Computed values

GeHf3Si2Ti3 (P-62m); HSE06 hybrid DFT; density of states within about 0.2 eV of the Fermi level: 0.368 states/eV per atom
FeMn2Ni (I-4m2); DFT (PBEsol) (remark: doubtful); density of states within about 0.2 eV of the Fermi level: 0.871 states/eV per atom; mean Fermi velocity: 2.850 10⁵ m/s; spin polarisation near the Fermi level: 5.36 %; shear modulus (Hill average): 128.1 GPa; Young's modulus (Hill average): 311.4 GPa; elastic constant C11: 296.5 GPa
FePt3 (P63/mmc), (10-11) slab, thickness t = 9.7 Å; DFT (PBEsol); density of states within about 0.2 eV of the Fermi level: 0.994 states/eV per atom; spin polarisation near the Fermi level: -17.03 %; largest spin moment on one atom: 3.267 μB
C2Ga2TaTi3 (P3m1), (11-20) slab, thickness t = 4.6 Å; HSE06 hybrid DFT; density of states within about 0.2 eV of the Fermi level: 0.422 states/eV per atom
Au3InSn3 (R-3), (0001) slab, thickness t = 11.9 Å; DFT (PBEsol); density of states within about 0.2 eV of the Fermi level: 0.461 states/eV per atom
Zr5Fe4Rh (P4/mmm), (101) surface, 9.3 Å film; HSE06 hybrid DFT; density of states within about 0.2 eV of the Fermi level: 0.528 states/eV per atom; spin polarisation near the Fermi level: -0.46 %; largest spin moment on one atom: 2.863 μB
CoIr3, slab cut parallel to the (100) plane, roughly 8 Å in thickness, outermost Co sites occupied by Ni; HSE06 hybrid DFT; density of states within about 0.2 eV of the Fermi level: 0.570 states/eV per atom; spin polarisation near the Fermi level: -10.04 %; largest spin moment on one atom: 2.340 μB
InRu3Sc2 (Cmmm), (100) slab, thickness t = 4.4 Å; HSE06 hybrid DFT; density of states within about 0.2 eV of the Fermi level: 0.905 states/eV per atom
AuCuSi2Sr (I-4m2); WC; density of states within about 0.2 eV of the Fermi level: 0.308 states/eV per atom
CoFeSi (Pnma), (010) slab, thickness t = 5.6 Å; DFT-LDA; density of states within about 0.2 eV of the Fermi level: 0.968 states/eV per atom; spin polarisation near the Fermi level: -36.35 %; largest spin moment on one atom: 2.347 μB
Co4IrNi3 (P3m1), (11-20) slab, thickness t = 3.8 Å; HSE12s (remark: doubtful: the cells may be in different spin or electronic states, so their differences needn't come from the stated change); density of states within about 0.2 eV of the Fermi level: 0.172 states/eV per atom; spin polarisation near the Fermi level: 40.76 %; largest spin moment on one atom: 2.460 μB
Au4InSrZn, slab cut parallel to the (100) plane, roughly 7 Å in thickness, outermost Au sites occupied by Pt; HSE06 hybrid DFT; density of states within about 0.2 eV of the Fermi level: 0.360 states/eV per atom
AgAuZr4 (P4/mmm), (110) slab, thickness t = 6.9 Å; DFT (PBEsol); density of states within about 0.2 eV of the Fermi level: 1.573 states/eV per atom
IrRhW2 (P4/mmm); r2SCAN meta-GGA; density of states within about 0.2 eV of the Fermi level: 0.414 states/eV per atom; mean Fermi velocity: 7.674 10⁵ m/s
Al3CoCu2 (P3m1), (11-20) slab, thickness t = 5.4 Å; vdW-DF-cx; density of states within about 0.2 eV of the Fermi level: 0.688 states/eV per atom; spin polarisation near the Fermi level: -45.45 %; largest spin moment on one atom: 1.222 μB
La2PtSe (P63/mmc), (11-20) surface, 10.3 Å film; rev-vdW-DF2; density of states within about 0.2 eV of the Fermi level: 0.714 states/eV per atom